crystal; case; theory; remark; result
CCC* + C* formation from the star isomer of C4* on the (10-15) surface of ruthenium; star-C4: three bare carbon atoms around a fourth; optB88-vdW//rev-vdW-DF2; not checked against measurements; reaction energy (each species adsorbed separately) -1.13 eV
Si(111) with one H on each top Si atom; etch step (*Si)SiF3 + F2(g) → *SiF + SiF4(g) (F2 breaking the last Si-Si back bond), 1.15 nm² cell; RPBE//r2SCAN+rVV10; not checked against measurements; reaction energy (from the separated reactants to the separated products) -7.52 eV